adsorbate-free W(110), surface W atom (bonded to 10 W, and to O of the adsorbate; 0.1 Å above the adsorbate-free surface's top heavy atom; one of 2 alike) beside intact adsorbed CoCp(CO)2, adsorbate coverage of 0.88 per nm²
functional: r2SCAN on r2SCAN+rVV10 geometries
remark: at best metastable, as a reacted form is lower
Bader charge on W in the ground state: 0.20 e
W Bader charge (core-hole state, incl. hole charge): -0.35 e